At the DFT-r2SCAN level, BaLi2Se2 in P-3m1 shows a cell volume per atom of 25.9 Å3/atom. At the DFT-r2SCAN level, Ag8MnHf4O4(PO4)7 in P1 shows a cell volume per atom of 14.2 Å3/atom. At the DFT-r2SCAN level, TiHf3C4 in P4/mmm shows a cell volume per atom of 12.0 Å3/atom. According to r2SCANh, Mg32C15As in Im-3m has a cell volume per atom of 13.7 Å3/atom.